We ran ωB97X-D3(BJ) on gaseous BMe(OEt)⁻ (singlet, anion of: ethoxo(methyl)boron) and found that its zero-point energy correction is 2.947 eV.
When scission of SiHCH2CHCH2* into SiCH2CHCH2* and H* on the (011) face of PtSi terminated by Si (axes b < a < c) is calculated with harmonic transition-state theory on rev-vdW-DF2 (remark: this method missed its lab check on barriers), the log10(k1/s⁻¹), forward step, T = 200 °C is 7.1, the log10(k1/s⁻¹), forward step, T = 300 °C is 8.2, the log10(k1/s⁻¹), forward step, T = 400 °C is 8.9 and the log10 kb (s⁻¹ per site, unit coverages) at 300 °C is 5.6.
When the surface reaction NiCl2* + SiCl3* ⟶ NiCl* + SiCl4* on the Si-terminated NiSi2(111) slab is calculated with rev-vdW-DF2 (remark: this method missed its lab check; a lower minimum lies just before the saddle; only an estimate, as no saddle converged; further bonds break past the saddle), the Ea relative to separately adsorbed reactants is 0.58 eV.
We ran r2SCAN on Si on As's site in cubic BAs (space group F-43m) (charge -1) and found that its diagonal element of the isotropic on-site force-constant matrix of Si is 20.0 eV/Å².
When interstitial H in rhombohedral LaAlO3 (space group R-3c) (in its lowest form at each charge) is calculated with r2SCAN (remark: rough, as the host's stress is far from linear; not checked against measurements), the relaxation volume (charge state -1, electron reservoir at the VBM) is 6.0 Å³, the defect relaxation volume in charge state -1 at EF = E_CBM is 6.9 Å³, the gradient of formation energy against tensile biaxial strain, (001) plane, charge -1, p-type limit (EF at VBM) is -53 meV/%, the strain sensitivity of the defect formation energy under [100] uniaxial tensile stress, signed minimum over orientations (q = -1, Fermi level at VBM) is -142 meV/% and the max. dE_f/dε over orientations (uniaxial stress ∥ [100], tensile ε > 0, q = -1, EF = E_VBM) is 61 meV/%.
When the V_O+H complex in a-InZnO with In:Zn = 1:5 (site-averaged, EF at the CBM, relative to ½O2 and ½H2) is calculated with HSE06 (remark: a learned potential made the glass; not checked against measurements), the E^f (q = +1) is 2.80 eV.
We ran HSE06 on r2SCAN geometries on an In atom (bonded to 4 O at 2.04 to 2.21 Å) in amorphous ternary oxide containing indium and zinc in a mole ratio of 1 to 1 (defect-free quenched configuration #1) (remark: such values missed their lab check, which had only other elements; a learned potential made the glass) and found that its ¹¹⁵In quadrupolar coupling constant C_Q is -327 MHz.
When 1T-HfSe2 monolayer, free-standing, with one top-side Se point vacancy and one Pd atom (at its adsorption site for approach from above) is calculated with r2SCAN+rVV10 (remark: this method missed its lab check), the vertical displacement from the sheet midplane, upward positive is 1.53 Å.
When a surface Ge atom (bonded to 3 Ge, and to Cl of the adsorbate; 0.5 Å below the adsorbate-free surface's top heavy atom) beside reacted ClF3 (split into Cl (on Ge) and 3 × F (on Ge)) on bare Ge(100) in the p(2×2) buckled-dimer reconstruction (at a coverage of 0.78/nm²) is calculated with r2SCAN ΔSCF on r2SCAN+rVV10 geometries (remark: a 3p hole stands in for the 3d one; other products may be lower), the germanium 3d5/2 ionisation energy referred to the adsorbate-free surface's vacuum level after calibration against a single measured line is 34.30 eV, the ΔEB(Ge 3d5/2) relative to the substrate line is 0.50 eV, the initial-state component of the Ge 3d5/2 binding energy shift with respect to the substrate line is 0.28 eV and the final-state term of ΔEB(Ge 3d5/2) relative to the substrate peak is 0.22 eV.
We ran r2SCAN + Boltzmann transport with a constant mean free path on Ge3Sc5 (space group P6_3/mcm, no. 193) (r2SCAN-relaxed structure) (remark: this method missed its lab check) and found that its ordinary Hall coefficient for B ∥ a and ωcτ ≪ 1 at 295 K (RH < 0 for electrons) is -4.89 ×10⁻¹⁰ m³/C, its ordinary Hall resistivity per unit field ρH/B at 295 K for weak B along c (negative for electron-like conduction) is -9.07 ×10⁻¹⁰ m³/C and its directionally averaged low-field Hall coefficient R0 at T = 295 K is -6.28 ×10⁻¹⁰ m³/C.
When an H atom (of a hydroxyl; nearest O at 0.970 and 2.21 Å; its O has In at 2.31 Å (which has 6 O), In at 2.32 Å (6 O), In at 2.49 Å (6 O)) at interstitial H (charge -1; as a hydroxyl; nearest metals In at 2.6 Å, In at 2.7 Å, In at 2.7 Å, In at 2.8 Å and In at 2.9 Å) in In2O3 in the amorphous state is calculated with r2SCAN (remark: such values missed their lab check, which had only other elements; a learned potential made the glass; it may ionize in a larger cell; metals trap two of the electrons, and in HSE06 such forms are almost never as stable as charge +1), the ²H quadrupole coupling C_Q (eQV_zz/h) is 0.289 MHz and the EFG asymmetry parameter η is 0.03.
We ran PBE0-D3(BJ)//ωB97X-D3(BJ) on the gas-phase electron-impact dissociative ionization SnCl2(OH) + e⁻ → OH⁺ + SnCl2 + 2e⁻ (remark: not checked against measurements) and found that its thermodynamic energy threshold E_thr at 0 K is 14.78 eV.
We ran PBEsol on HSE06 geometries on chlorine replacing oxygen (Cl_O) in monoclinic zirconia (space group P2_1/c, no. 14) (charge +2, spin 1/2, on the O site with 3 Zr at a mean 2.09 Å, about C1 symmetry, nucleus: Zr with 6 O at 2.02 to 2.33 Å and 1 Cl at 2.45 Å, 2.33 Å from the atom with the most spin) (remark: this charge is never the stable one) and found that its Voronoi spin population of the atom is -0.002 electrons.
We ran r2SCAN+rVV10 on the reaction B-O + HF → B-F + H-O of one molecule with one B-O bond in borophosphosilicate glass with three B and two P to 14 Si (modelled as Si28B6P4O75) (at one 1.35 Å bond picked for a low product, with the attacked B bonded to 3 O, and the leaving O to 1 B and 1 Si at an angle of 134° to the bond) (remark: this method missed its lab check on reaction energies; the glass is a bond-switching model; the attacked bond doesn't fully break) and found that its ΔrG at 25 °C and gas partial pressures of 1 bar each is -0.67 eV, its ΔrG at 400 °C and gas partial pressures of 1 bar each is -0.06 eV and its ΔrG at 900 °C and gas partial pressures of 1 bar each is 0.72 eV.
We ran r2SCAN+rVV10 on ZrO2, tetragonal, S.G. P42/nmc, 6.25% of cation sites occupied by Ge (coherent with the (111) plane of the polar phase at +2% biaxial strain, in its own most stable orientation, one SQS supercell (Zr30Ge2O64)) (remark: not checked against measurements; the tetragonal cell is distorted, and is tetragonal only on average) and found that its smallest pseudocubic lattice constant is 5.090 Å, its intermediate pseudocubic lattice parameter is 5.120 Å and its longest pseudocubic axis is 5.253 Å.
When the gas-phase reaction AlH2Cp → AlHCp + H is calculated with PBE0-D3(BJ) (remark: not checked against measurements), the heat of reaction, ΔH, at 298 K is 312.6 kJ mol⁻¹ and the entropy of reaction at 298 K and 1 bar is 113 J/(mol K).